Calculations on YSc2AgC [P4/mmm] with DFT (r2SCAN) yield a CIE 1976 lightness of 72, a CIELAB a* (+ red, − green) of 1, a CIE 1976 b* coordinate of -3 and a CIELAB chroma of 3. Calculations on orthorhombic Ca2MgNi2 [Immm] with DFT (r2SCAN) yield a PDOS(E_F) of calcium 3d orbitals per eV per atom of Ca of 0.31 and a PDOS(E_F) of nickel 3d orbitals per eV per atom of Ni of 0.40.